* trigonal ZrTe2(0001)/hexagonal MoS2(0001): r²SCAN+rVV10 d_min (film–substrate) 3.54 Å, interface dipole Δ -0.01 eV
* hexagonal AuSn(10-11) on top of zinc-blende BeTe(110): r²SCAN+rVV10 with HSE06 band edges (remark: this method failed a lab check: a barrier's change between two metals on one substrate) n-type Schottky barrier 1.65 eV, p-type Schottky barrier 0.73 eV
* Al(001)/Si(001) contact with Pt substituted for Al at the interface, 1.69 × 10¹⁴ atoms per square centimeter: r2SCAN (remark: the contact is strongly strained; an idealized interface; this method failed its lab check) E_seg (from bulk Al) -0.41 eV
* HfS2 on MoSSe: r²SCAN+rVV10 with HSE06 band edges (remark: this method failed a lab check: barrier for holes) hole barrier from MoSSe into HfS2 1.262 eV
* Sb_As or Sb_P at the In0.5Al0.5As/InP(001) interface, 0.72 × 10¹⁴ atoms per square centimeter: r2SCAN segregation energy E_seg from the InP interior -0.02 eV, segregation energy E_seg from the In0.5Al0.5As interior -0.09 eV, shift in band alignment of In0.5Al0.5As with respect to InP 0.00 eV
* hexagonal AuSn(10-11)/tetragonal NaMgAs(001): r²SCAN+rVV10 (remark: this method failed a lab check: work of separation) ideal work of separation (W_sep) 1.06 J/m2
* GaAs(001) contacted by Au(001), with hydrogen in an interstitial site at the interface, 1.56 × 10¹⁴ atoms per square centimeter: HSE06 (remark: a coarse k-mesh; a lone dopant may differ; an idealized interface; the same calculation in r2SCAN failed its lab check on Si and Ge) change in n-type Schottky barrier height (doped − undoped) -0.07 eV
* hexagonal Mo2GaC(10-10) on top of tetragonal LuPO4(100): r²SCAN+rVV10 with HSE06 band edges (remark: this method failed a lab check: a barrier's change between two metals on one substrate) n-type Schottky barrier 3.56 eV, p-type Schottky barrier 4.73 eV
* orthorhombic IrSi(010)/cubic NbC(100): r²SCAN+rVV10 ideal work of separation (W_sep) 2.50 J/m2, d_min (film–substrate) 2.00 Å, contact potential across the interface 1.21 eV
* I-42d MgSiAs2(101) on R-3m CuFeO2(01-12): r²SCAN+rVV10 with HSE06 band edges hole barrier from MgSiAs2 into CuFeO2 0.48 eV, electron barrier from CuFeO2 into MgSiAs2 0.52 eV
* 4H-SiC/a-Mg0.9Al0.1O0.64N0.27 interface: r²SCAN with hybrid band edges (remark: a learned potential made the glass) hole barrier height 1.35 eV
* cubic VN(100)/cubic CuBr(100): r²SCAN+rVV10 (remark: this method failed a lab check: work of separation) ideal work of separation (W_sep) 0.68 J/m2
* pyrochlore Lu2Sn2O7(110)/tetragonal InGaP2(100) [zincblende (110)] heterojunction: r²SCAN+rVV10 with HSE06 band edges hole barrier from Lu2Sn2O7 into InGaP2 -2.37 eV, electron barrier from InGaP2 into Lu2Sn2O7 0.30 eV
* Pd2Ga on diamond(001): r2SCAN interfacial energy per unit area (γ_int) 4.56 J/m2
* Ge0.8125Si0.1875/Ge heterojunction on Ge(001): HSE06 + SOC electron barrier from Ge0.8125Si0.1875 into Ge 0.009 eV, hole barrier from Ge0.8125Si0.1875 into Ge -0.117 eV, computed bandgap of Ge0.8125Si0.1875 0.824 eV, computed bandgap of Ge 0.716 eV
* Tl(0001) on LaGaO3(120) (orthorhombic perovskite structure): r²SCAN+rVV10 (remark: this method failed a lab check: a work of adhesion's change between two substrates) separation work 0.56 J/m2, interfacial work of adhesion (bounded above by 2γ of the metal) 0.56 J/m2, wetting angle 79 degrees
* cubic AlP(110)/palmierite-type Ba3V2O8(01-15) heterojunction: r²SCAN+rVV10 with HSE06 band edges hole barrier from AlP into Ba3V2O8 3.20 eV, electron barrier from Ba3V2O8 into AlP 0.13 eV
* Al0.875In0.125P/GaP heterojunction on Al0.9375Ga0.0625P(001): HSE06 + SOC electron barrier from Al0.875In0.125P into GaP 0.467 eV, hole barrier from Al0.875In0.125P into GaP -0.454 eV, computed bandgap of Al0.875In0.125P 2.139 eV, computed bandgap of GaP 2.152 eV
* amorphous TiO2 on SiGe3: r²SCAN with hybrid band edges (remark: a learned potential made the glass; this method failed its lab check) electron barrier height 0.695 eV, hole barrier height 3.148 eV
* wurtzite-derived Zn2PN3(100)/trigonal SrSb2O6(10-11) heterojunction: r²SCAN+rVV10 with HSE06 band edges hole barrier from Zn2PN3 into SrSb2O6 2.64 eV, electron barrier from SrSb2O6 into Zn2PN3 1.99 eV
* P63/mmc V2AlC(0001) on Pnma YF3(010): r²SCAN+rVV10 with HSE06 band edges (remark: this method failed a lab check: a barrier's change between two metals on one substrate) n-type Schottky barrier 3.23 eV, p-type Schottky barrier 7.08 eV
* tetragonal Si3Ge(112) [diamond structure (110)]/cubic InAs(110): r²SCAN+rVV10 ideal work of separation (W_sep) 1.48 J/m2, d_min (film–substrate) 2.35 Å
* hexagonal Pm(0001) on top of tetragonal Cu2ZnGeSe4(101): r²SCAN+rVV10 with HSE06 band edges (remark: this method failed a lab check: a barrier's change between two metals on one substrate; 4f levels left out) n-type Schottky barrier -0.02 eV, p-type Schottky barrier 0.82 eV
* tetragonal WSi2(001)/cubic Ir(111): r²SCAN+rVV10 ideal work of separation (W_sep) 4.88 J/m2, d_min (film–substrate) 2.30 Å, contact potential across the interface -1.05 eV
* rhombohedral CsGeI3(11-20)/tetragonal CdSnAs2(110) heterojunction: r²SCAN+rVV10 with HSE06 band edges hole barrier from CsGeI3 into CdSnAs2 -0.53 eV, electron barrier from CdSnAs2 into CsGeI3 0.35 eV
* GaN/a-Ta0.9Lu0.1O2.4 interface: r²SCAN with hybrid band edges (remark: a learned potential made the glass; this method failed a lab check: barrier for electrons) electron barrier height 1.127 eV
* tetragonal V5Si3(101) on top of cubic K2Pt(111): r²SCAN+rVV10 with HSE06 band edges (remark: this method failed a lab check: a barrier's change between two metals on one substrate) n-type Schottky barrier 0.12 eV, p-type Schottky barrier 1.71 eV
* TiPt3 on top of GaN(0001): r2SCAN interfacial energy per unit area (γ_int) 1.18 J/m2
* Ti2Pd on top of AlN(000-1): r2SCAN interfacial energy per unit area (γ_int) 1.79 J/m2
* AuAl2 on top of BP(110): r2SCAN interfacial energy per unit area (γ_int) 1.66 J/m2
* cubic V3Sb(100)/cubic ScN(100): r²SCAN+rVV10 d_min (film–substrate) 1.91 Å, interface dipole Δ 0.17 eV
* InSe monolayer/Tl(10-10) interface: r²SCAN+rVV10 work per unit area to rigidly separate the interface 0.365 J/m2, sheet-to-surface distance 2.866 Å, contact work function 3.677 eV, vacuum level shift on adding the 2D layer 0.525 eV